| Crystal | System | Theory | Remark | E<sub>b</sub> (>0 bound) vs. interstitial H at 1.8 Å in a-Si<sub>3</sub>N<sub>4</sub>, E<sub>F</sub> at mid-gap of GaN [eV] | Energy gained by binding H, relative to interstitial H 1.8 Å into a-Si<sub>3</sub>N<sub>4</sub>, for E<sub>F</sub> at the GaN conduction-band edge [eV] |
|---|---|---|---|---|---|
| an N dangling bond (backed by two Si) with added H near the interface of Si3N4 on the polar faces of GaN | 2.7 Å into the amorphous Si3N4 from interface 1, the Ga face, (0001), of GaN against Si3N4 | DFT (r2SCAN) | one site in one model; a lower structure may be missing; not checked against measurements | 0.30 | 0.30 |